Calculations on the recoil ejection of SiF2 from the surface of silicon (100) (clean p(2×2) asymmetric-dimer starting surface, HF uptake 5.1 nm⁻²) (SiF2 group with 2 Si–Si bonds to the solid and its Si at 1.37 Å below the outermost atom, launched as a whole with 5.607 eV along the outward normal, 1.18 nm² surface cell, T = 0 K, single trajectory) with r2SCAN molecular dynamics yield an increase in potential energy at t = 13.3 fs of 0.80 eV, an increase in potential energy at t = 28.3 fs of 2.09 eV, an increase in potential energy at t = 47.8 fs of 3.54 eV, an increase in potential energy at t = 83.8 fs of 4.76 eV, an increase in potential energy at t = 155.8 fs of 3.96 eV and an increase in potential energy at t = 220.3 fs of 4.42 eV.